Computed values

crystal  case  functional  remark  Gibbs energy of the first transition state relative to the separated reactants (Ge-O forms and 2 H transfers, 25 °C) [kJ/mol]
aqueous cleavage of the Ge-Ge bond of Ge(OGeH3)3-GeH3 (a cluster model of germanium under its native oxide) by water  3 further explicit waters, in pure water, associative path  r2SCAN-D4/SMD//B3LYP-D4  this method missed its lab check; in ωB97M-V/SMD it lies below a neighboring minimum, so is no barrier from that side  65.3